When V4GaPb (P4/mmm) is calculated with PET-OMAD-S (machine-learned potential), the cell volume per atom is 14.9 A^3/atom.
We ran DFT-r2SCAN on the (010) facet of β-SrHN (slab thickness = 5.8 Å) and found that its valence band maximum below the vacuum level is 2.78 eV.
We ran DFT (LDA) on a sheet of Sc2S3 (P-3m1) (1 layer) and found that its electron band mass is 0.85 m0.
We ran DFT-HSE06 on As_P (next to 2 Al and 2 B) in GaAl3B2P6 (C2) (on 1 of 18 sublattice sites) and found that its calculated largest energy gap near the Fermi level is 1.569 eV and its calculated HOMO-LUMO energy gap ΔEHL is 1.569 eV.
When Mg_Zn (11-fold site) in LaPt4Zn6 (P-6m2) (on 1 of 18 sublattice sites) is calculated with DFT-r2SCAN, the energy of substitution is -0.43 eV.
When the (110) facet of RbLiZnO2 (C2/m) (slab thickness = 12.7 Å) is calculated with r2SCAN+D4, the conduction band minimum below the vacuum level is 1.34 eV.
We ran DFT-PBEsol on BaAu2SnS4 (I222) and found that its bulk modulus is 32 GPa.
When Ga2BAs3 (I-4m2) is calculated with DFT-HSE06, the calculated energy band gap is 1.34 eV.